Calculated properties

Cu2B2O5 [P-1], (10-2) surface by r²SCAN+U+rVV10 -> E_surf 0.39 J/m2
tetragonal Sr₅Bi₃O(1 0 0) slab [I4/mcm] by DFT (r2SCAN) (remark: on (100), N next to Sr, H to Bi and Sr) -> r2SCAN E_act for NH₃_ads dissociation 1.01 eV, dissociative adsorption barrier of gas-phase NH₃ (r2SCAN) 0.13 eV, energy of dissociatively adsorbed NH₃ with adjacent fragments, using the r²SCAN functional -1.19 eV, r2SCAN transition-state energy for NH₃ dissociation 0.13 eV
cubic Y₃Al₃Mo₂O₁₂ [Ia-3d] by r²SCAN+U -> volume per atom 11.8 A^3/atom
monoclinic Ge₃MoTe₃O₂F₁₆ [C2] by r²SCAN+rVV10 -> ΔE vs. competing phases -1 meV atom⁻¹